| formula | symmetry | theory | single-crystal elastic constant C15 [GPa] | single-crystal elastic constant C25 [GPa] | single-crystal elastic constant C35 [GPa] |
|---|---|---|---|---|---|
| La6PtP2Se3 | C2/m | r2SCAN+rVV10 | 10.6 | -6.6 | -3.9 |